DFT results

With DFT (r2SCAN), we obtain for the manganese tungsten selenide Mn2WSe4 in P1, No. 1 a square root of the per-axis mean-square displacement (MSD) of Mn at 298 K of 0.096 Å, a square root of the per-axis mean-square displacement (MSD) of W at 298 K of 0.082 Å and a square root of the per-axis mean-square displacement (MSD) of Se at 298 K of 0.097 Å.

Calculations on KZn4(BO3)3 in P2/c, No. 13 (at 300 kelvin) with DFT (r2SCAN) yield a median MFP of heat-carrying phonons of 5.9 nm and a median lifetime of heat-carrying phonons of 2.9 ps.

When LiI (Fm-3m) is measured, the zone-centre TO phonon is 144 cm⁻¹ (NaCl structure). With B3LYP, we obtain for cubic LiI a zone-center TO phonon frequency of 27.8 cm^-1.

With DFT (r2SCAN), we obtain for Mg2MnTcN4 in P2 a magnetization M of 0.4 μB per atom.

With DFT (r2SCAN), we obtain for PdSbO4 in I4_1md, No. 109 an elastic constant C66 of 15.9 GPa.

Calculations on Ce on Hf's site in HfTiO4 in P-1 (in the growth that favours it most) with r²SCAN with HSE06 band edges (remark: further charges may be stable) yield a formation energy in the +2 charge state with the Fermi level at the valence band maximum of -0.62 eV, a formation energy in the 0 charge state with the Fermi level at the valence band maximum of 0.52 eV and a formation energy in the -1 charge state with the Fermi level at the valence band maximum of 4.08 eV.

Calculations on LaCu2PuO2S2 in P4mm, No. 99 with DFT (r2SCAN) yield a theoretical E_gap of 0.2 eV.

Calculations on the molybdenum iron germanide Mo2Fe3Ge in R-3m, No. 166 with r²SCAN+SOC yield an orbital magnetic moment of iron with spins along c of 0.055 Bohr magnetons, a Fe orbital magnetic moment (spin quantization axis along a) of 0.067 Bohr magnetons and a Ge orbital magnetic moment (spin quantization axis along a) of -0.001 Bohr magnetons.